As for Si in plane 1 (site 1, with 4 Si as neighbours) at a contact of amorphous Ti0.33Si0.67 on Si, sample 2 by r2SCAN (our DFT code, unrelaxed) => dopant segregation energy referenced to the bulk -0.598 eV, electron SBH shift -0.233 eV
S for Si in plane 2 (site 1, with 4 Si as neighbours) at a contact of amorphous Ti0.50Si0.50 on Si, sample 17 by r2SCAN (VASP, relaxed) => dopant segregation energy referenced to the bulk -1.68 eV, electron SBH shift -0.322 eV, volume increase due to the dopant 2.68 Å3
Al-doped a-Ti0.33(Si,Ge)0.67/Si0.5Ge0.5 contact (sample 3, dopant on Ge site 3 in plane 1, next to 2 Ti, 1 Ge and 2 Si) by HSE06+SOC => dopant segregation energy referenced to the bulk -0.784 eV, electron SBH shift 0.280 eV
Se in a void of the film (site 3, with 1 Ti and 6 Si as neighbours) at a contact of amorphous Ti0.50Si0.50 on Si, wide sample 2 by r2SCAN (VASP, relaxed) => dopant segregation energy referenced to the bulk -2.30 eV, electron SBH shift -0.0281 eV, volume increase due to the dopant 21.2 Å3
sample 21 of the Si0.5Ge0.5/amorphous Ti0.50(Si,Ge)0.50 junction with Si replaced by S at site 4 of plane 1 (neighbour shell of 3 Ti, 1 Ge and 2 Si) by r2SCAN (VASP, relaxed) => dopant segregation energy referenced to the bulk -2.08 eV, electron SBH shift -0.0217 eV, volume increase due to the dopant -1.93 Å3
P-doped a-Ti0.50(Si,Ge)0.50/Si0.5Ge0.5 junction (dopant in place of Ge at film site 3, adjacent to 1 Ti and 3 Ge, sample 11) by r2SCAN (VASP, relaxed) => dopant segregation energy referenced to the bulk -1.12 eV, electron SBH shift -0.0115 eV, volume increase due to the dopant 0.509 Å3
Si0.5Ge0.5/amorphous Ti0.50(Si,Ge)0.50 interface (sample 17) with Ga in place of Si at site 1 of layer 4 (neighboring atoms: 2 Ge and 2 Si) by r2SCAN (VASP, relaxed) => dopant segregation energy referenced to the bulk -0.296 eV, electron SBH shift 0.823 eV, volume increase due to the dopant -1.14 Å3
sample 3 of germanium contacted by amorphous Ti0.50Ge0.50 with the Ge atom at site 3 of plane 1 (adjacent to 1 Ti and 3 Ge) replaced by Se by PET-MAD (a learned potential, unrelaxed) => dopant segregation energy referenced to the bulk -1.69 eV